Calculated properties

rhombohedral N1 Sb1 Ti2 in R3m, #160 / vdW-DF3-opt1 / formation energy -1.19 eV per atom
rhombohedral Bi1 Sb3 Se2 Te4 in R3m, #160 / rVV10 (remark: without LO-TO splitting) / highest zone-center phonon frequency 167 cm⁻¹
Cs2LiInF6 in P-3m1 / PBEsol / static dielectric constant 10.1
Al3Tl2P3S3 in Pm / PBEsol (remark: doubtful) / mean electronic relative permittivity 8.594 / long-wavelength refractive index (mean over directions) 2.932
Sr4SSe3 in Pmmm / PBEsol / lowest optical phonon at the zone centre (negative if imaginary) 69.33 cm⁻¹ / mean electronic relative permittivity 5.261 / long-wavelength refractive index (mean over directions) 2.294
triclinic CdPb3Ga4O10 (cadmium lead gallium oxide) in P1, #1 / r²SCAN / static dielectric constant 17.3
rock-salt titanium(III) nitride in Fm-3m, #225, under biaxial strain of +0.5% in the (001) plane / r²SCAN / density of states within about 0.2 eV of the Fermi level 0.410 states/eV per atom / mean Fermi velocity 7.230 10⁵ m/s / Drude plasma energy (mean over directions) 7.790 eV / Drude plasma energy (in the basal plane) 7.764 eV / Drude plasma energy (along c) 7.841 eV / resistivity times mean free path, ρλ (mean over directions) 6.072 10⁻¹⁶ Ω m² [lab value: unstrained TiN (Fm-3m): plasma energy = 7 eV]
TiAl3-type TaNi3, under biaxial strain of -3.6% in the (001) plane / EAM (force field) / energy relative to the unstrained cell 33.33 meV/atom / mean in-plane stress, positive in tension -12.89 GPa